| formula | system | method | H-C internuclear distance for the bond formed in going from reactants to products [Å] | H-C MBO (bond formed on reaction) |
|---|---|---|---|---|
| product complex of the gas-phase reaction RuCp2 + Si(OH)(NH2)3 → Ru(OSi(NH2)3)Cp + CpH | singlet; second reactant: a molecular model of a silanol on nitride; surface modeled: silicon nitride | ωB97X-D3(BJ) | 1.10 | 0.90 |
| reactant adduct in the vapor-phase protolysis step Ga(C2H5)3 + N2H4 → Ga(NH2NH)(C2H5)2 + C2H6 | singlet | ωB97X-D3(BJ) | 2.62 | 0.00 |
| product complex of the gas-phase silylation Ni(CH2CHCH2)Cp + SiH4 → Ni(CH2CHCH2)(SiH3) + CpH | singlet | ωB97X-D3(BJ) | 1.10 | 0.93 |